Calculated properties

Crystal & Symmetry & System & Functional & Remark & Result \\
\hline
ordered Hf0.5Zr0.5O2 & Pc & hafnium vacancy, total magnetic moment 0 μB for q = 0 and 1 μB for q = -1 & r2SCAN + one-dimensional multiphonon theory with HSE06 coupling & the same atoms are lower as another defect; a lower electronic state was found; the carrier changes its orbital on the way; one vibration describes it poorly; the host also self-traps holes; other routes probably dominate; such values missed their lab check badly, and real capture can be far faster & direct multiphonon capture cross-section at 300 K (hole capture at charge -1) 5.7e-21 cm² \\
α-AlF3(01-12) at its sixfold site & - & reaction Al(CF3COO)3* → Al vacancy + Al(CF3COO)3(g) at a top Al atom (originally bonded to 6 F), 1.92 nm² cell & rev-vdW-DF2//r2SCAN+rVV10 & not checked against measurements; a state may be metastable & desorption energy of the etch product 4.77 eV \\